SnSi5C6 (space group P3m1), neutral C vacancy (site 3 of 6), 48-atom cell, from the pure elements by r2SCAN+rVV10 (remark: doubtful: it includes the strain energy of another functional's geometry) -> energy of formation 4.5 eV
NaSbO2 (space group C2/c), neutral Sb vacancy, 32-atom cell, from the pure elements by r2SCAN (remark: doubtful: a reported test of magnetic order or of stability may not show what is said of it) -> energy of formation 2.5 eV
MoTaS₂Se₂ (space group P6̄m2), neutral Mo vacancy, 24-site supercell, all Δμ = 0 relative to the elemental phases by r2SCAN+D3(BJ) -> energy of formation 5.6 eV
rock-salt LaSe (space group Fm-3m), neutral La vacancy, 32-atom cell, La-rich by LDA -> energy of formation 2.5 eV